initially bare monoclinic ZrO2(-111), after adsorbing 0.8 HCl per nm², 1.33 nm² cell | r2SCAN+rVV10 (remark: from a provisional projection) | average ICOHP of the Cl-Zr bonds for added Cl coordinated to 1 Zr: -3.35 eV | average covalent bond order ICOBI between Cl and Zr for newly added Cl bonded to 1 Zr: 0.54